Calculated properties

## third transition state in the aqueous cleavage of the Ti-N bond of Ti(OOH)(OH)2-NHTi(OH)3 (a cluster model of titanium nitride in peroxide) by HO2⁻ (keeping its O-O bond), 3 further explicit waters, etchant at 1 mol/L, a path on which the metal first binds the new group; at this point: H transfer
B3LYP-D4/C-PCM results
Ti-N distance (bond to the leaving group): 2.096 Å
magnitude of the imaginary frequency: 688 cm-1

## gas-phase protolysis TiCpCl3 + N2H4 → Ti(NH2NH)CpCl2 + HCl
ωB97X-D3(BJ) results
Ti-N distance (new bond in the first product): 1.85 Å
Ti-N Mayer bond order (new bond in the first product): 1.51
Hirshfeld charge on the Ti in the first product: 0.35 e
H-Cl distance (new bond in the second product): 1.28 Å
H-Cl Mayer bond order (new bond in the second product): 0.99

## gas-phase ligand exchange between Ti(CH3)Cl3 and Al(N(CH3)2)3 to form Ti(N(CH3)2)(CH3)Cl2 and Al(N(CH3)2)2Cl
ωB97X-D3(BJ) results
Ti-N distance (new bond in the first product): 1.83 Å
Ti-N Mayer bond order (new bond in the first product): 1.17
Hirshfeld charge on the Ti in the first product: 0.47 e
Al-Cl distance (new bond in the second product): 2.10 Å
Al-Cl Mayer bond order (new bond in the second product): 1.13
Hirshfeld charge on the Al in the second product: 0.57 e